First-principles data

When FeCo₆Ge [#187] is calculated with DFT-PBEsol, the electronic density of states near the Fermi level (within about 0.4 eV) is 1.263 states/eV per atom, the spin polarisation of the electronic states near the Fermi level is -37.13 % and the maximum atom-resolved spin moment is 2.412 μB.
When As substituting for Bi in Pt9In2Bi [P4/mmm] (1 in 4) is calculated with DFT (r2SCAN), the electronic density of states near the Fermi level (within about 0.4 eV) is 0.480 states/eV per atom.
When the point defect Cd_Sn (site 5 of 5) in Y₂Rh₃Sn₅ [#4] (1 in 20) is calculated with DFT (r2SCAN), the electronic density of states near the Fermi level (within about 0.4 eV) is 0.431 states/eV per atom.
We ran r2SCAN+rVV10+SOC on Ge₅Te₆ [#12] and found that its electronic density of states near the Fermi level (within about 0.4 eV) is 0.471 states/eV per atom.
We ran r2SCAN+rVV10 on CoNiSi [#62] and found that its electronic density of states near the Fermi level (within about 0.4 eV) is 0.767 states/eV per atom.
We ran SOGGA11 on Y₂Fe₂In [#10] and found that its electronic density of states near the Fermi level (within about 0.4 eV) is 1.020 states/eV per atom.
We ran DFT (LDA) on CdSc₂In [#12] and found that its electronic density of states near the Fermi level (within about 0.4 eV) is 0.801 states/eV per atom.
We ran DFT-PBEsol on In₄Fe₃RuGa₄ [#44] and found that its electronic density of states near the Fermi level (within about 0.4 eV) is 0.723 states/eV per atom, its spin polarisation of the electronic states near the Fermi level is -12.78 % and its maximum atom-resolved spin moment is 1.371 μB.
We ran r2SCAN-L on the point defect Hᵢ⁰ in La₂Pd₄InSi₃ [#115] (30-atom cell) and found that its electronic density of states near the Fermi level (within about 0.4 eV) is 0.531 states/eV per atom.
When the point defect V_Ni⁰ in ScNi₄Zn [#216] (24-atom cell) is calculated with AM05, the electronic density of states near the Fermi level (within about 0.4 eV) is 0.853 states/eV per atom.
We ran optPBE-vdW on MgScZn3 [P21/m] and found that its electronic density of states near the Fermi level (within about 0.4 eV) is 0.530 states/eV per atom.
We ran optB88-vdW on MoNi₂Si₃ [#160] and found that its electronic density of states near the Fermi level (within about 0.4 eV) is 0.480 states/eV per atom.
When Zn substituting for Si in HfFeNiSi2 [I-4m2] (1 in 10) is calculated with HISS, the electronic density of states near the Fermi level (within about 0.4 eV) is 0.248 states/eV per atom.
When Zn substituting for In in Mg7In [C2/m] (1 in 4) is calculated with hybrid DFT (HSE06), the electronic density of states near the Fermi level (within about 0.4 eV) is 0.365 states/eV per atom.
When the point defect Auᵢ⁰ in AuCu₂Sn₃ [#164] (36-atom cell) is calculated with DFT (r2SCAN), the electronic density of states near the Fermi level (within about 0.4 eV) is 0.296 states/eV per atom.
We ran HSEsol on a neutral Cu vacancy in CuO [I4/m] (32-atom cell) and found that its electronic density of states near the Fermi level (within about 0.4 eV) is 0.344 states/eV per atom.
We ran optB86b-vdW on the point defect Ga_Si in tau4-FeAl₃Si₂ [#60] (1 in 8) and found that its electronic density of states near the Fermi level (within about 0.4 eV) is 0.271 states/eV per atom.
When the point defect Sb_Si in Sc₂AlSi₂ [#12] (1 in 12) is calculated with r2SCAN+rVV10+SOC, the electronic density of states near the Fermi level (within about 0.4 eV) is 0.417 states/eV per atom.
When the point defect Mg_Cu⁰ in Ba₄Mg₂RhCu [#187] (32-atom cell) is calculated with r2SCAN+D3(BJ)+SOC, the electronic density of states near the Fermi level (within about 0.4 eV) is 0.936 states/eV per atom.
When HfNb₂C₃ [#164] is calculated with v2-sregTM, the electronic density of states near the Fermi level (within about 0.4 eV) is 0.303 states/eV per atom.
We ran DFT (r2SCAN) on the point defect V_Ru⁰ in Ru₂CoAl₃ [#123] (24-atom cell) and found that its electronic density of states near the Fermi level (within about 0.4 eV) is 0.570 states/eV per atom.
We ran TM on Sc₅SbSe₅ [#12] and found that its electronic density of states near the Fermi level (within about 0.4 eV) is 0.378 states/eV per atom.
We ran DFT (LDA) on the point defect Pb_Mg in MgFe₂ [#227] (1 in 8) and found that its electronic density of states near the Fermi level (within about 0.4 eV) is 1.029 states/eV per atom, its spin polarisation of the electronic states near the Fermi level is -15.38 %, its net spin magnetisation per cell is 26.02 μB and its maximum atom-resolved spin moment is 1.674 μB.
When MgLa₁₂In₃ [#123] is calculated with mBEEF, the electronic density of states near the Fermi level (within about 0.4 eV) is 1.285 states/eV per atom.